{"compound": "Si4C3Ge", "space_group": "Pmm2, no. 25", "system": "(001) in-plane biaxial strain of -1%", "method": "DFT-HSE06", "remark": "doubtful", "energy difference ΔE with respect to the unstrained lattice [meV/atom]": 2.563}